Computed values

compound, system, functional, remark, "barrier to diffusion (highest point of the easiest path through the glass, relative to the lowest site) [eV]"
a-WO₃, "one He atom, at one cell's bottleneck, centred 3.65 Å from the nearest atom of the undisturbed glass, closest contact He to O 3.64 Å", rev-vdW-DF2 on r²SCAN+rVV10 geometries, "not checked against measurements; a learned potential made the glass; its cells are open ones, with large voids; counted from a lower form of the glass; the top is approximate, as no saddle converged", 0.00